Computed values

TaNiSi (Pnma)
functional: DFT-r2SCAN
elastic shear modulus: 108 GPa
E: 282 GPa